Simulation summary

An O atom (bonded to 3 Hf at 2.03 to 2.11 Å; 5.2 Å into the amorphous HfO2 from the interface) in a stack of a-HfO2 on a-SiO2 was studied in PBEsol ΔSCF on HSE06 geometries (remark: atoms' shifts narrowly missed their lab check; one small model of the interface), where its O 1s BE shift (reference: mean peak position inside the amorphous HfO2 film) equals 0.31 eV, its initial-state contribution to the O 1s core-level shift relative to the mean line inside the amorphous HfO2 equals 0.25 eV and its final-state part of the O 1s CLS (vs. a-HfO2 interior mean) equals 0.06 eV.
the reaction Pt(MeCp)(CH3)3* → Pt(cyclo[C(CH2)CHCHCHCH])(CH3)3* + H* on Si-terminated PtSi(011) (axes b < a < c) was studied in harmonic transition-state theory on rev-vdW-DF2 (remark: this method missed its lab check on barriers; a pose with a barely broken bond is lower), where its log₁₀(k_−1/s⁻¹), reverse step, per site with θ = 1 for each reacting adsorbate, T = 300 °C equals -0.6.
Within r²SCAN+rVV10, a CoAl/Hf0.5Zr0.5O2/CoAl capacitor (polar Pca2_1 (001) film, (110) electrodes, short-circuited) (8 cation planes thick, ordered alloy, CsCl-type CoAl strained to fit the film, abrupt single-domain model, polarization counted from cubic fluorite, polarized from bottom to top, with one O moved from the film's outermost layer into the electrode at the top interface, one per 79 Å², neutral cell, planes counted from the interface that the polarization points away from) (remark: not checked against measurements; the electrode is strained by up to 6.9%) is found to have an average Bader charge of the cations in cation plane 7 of 2.66 e and an average Bader charge of the cations in cation plane 8 of 2.30 e.
ring cleavage of surface-bound cyclo[CH(O)CHCHCHCH] to give the open-chain species CHCHCHCHCHO* on Co(0001) was studied in RPBE//rev-vdW-DF2, where its activation energy from the adsorbed reactant equals 0.52 eV.
An O atom (bonded to 2 In and 1 Ga at 1.81 to 2.12 Å) in amorphous InGaZnO_x (In/Ga/Zn molar ratio 4/2/3) (quenched, defect-free, sample ID 5) was studied in LAK on r²SCAN geometries (remark: such values missed their lab check; a learned potential made the glass), where its ¹⁷O NMR quadrupolar coupling parameter C_Q equals 4.35 MHz.
Within HSE06 on r²SCAN geometries, an O atom (bonded to 4 In at 2.10 to 2.38 Å) in glassy In2O3 (quenched, defect-free, sample ID 3) (remark: such values missed their lab check; a learned potential made the glass; the sign means little, as η is near 1) is found to have a ¹⁷O NMR quadrupolar coupling parameter C_Q of -2.37 MHz.
The band of the symmetric Si-Cl stretch of Cl bonded to Si (mixed with the skeletal bend at Si bonded to C, two Cl and N; one mode per cell) at the reacting site after the step N-H* + Si(nPr)Cl3 → N-Si(nPr)Cl2* + HCl on β-Si3N4(0001) with 6.0 NH2/nm² and 6.0 NH/nm² (computational cell 1.5 nm² in area) was studied in r²SCAN+rVV10 (remark: such values missed their lab check in r2SCAN+rVV10; the product may have lower forms; less sure, as it couples to atoms that were held), where its harmonic normal-mode frequency equals 485 cm-1 and its harmonic frequency of the deuterated isotopologue (D replacing H) equals 464 cm-1.
Within r²SCAN on r²SCAN+rVV10 geometries, a C atom (bonded to 2 H, N and C; one of 3 alike) of intact adsorbed NEt3 on hydroxylated m-HfO2(-111) slab with 2.3 singly coordinated and 2.3 bridge-bonded OH groups per nm² of surface (adsorption density 0.76 nm⁻²) is found to have a net Bader charge of the carbon atom in the ground state of 0.28 e, a Bader charge of C with the core hole (hole charge included) of -0.78 e, an adsorbate's uptake of Bader electrons in response to core ionisation (overstates the charge transfer) of 0.12 and a range of initial-state C 1s core-level shifts among like atoms (max − min) of 0.21 eV.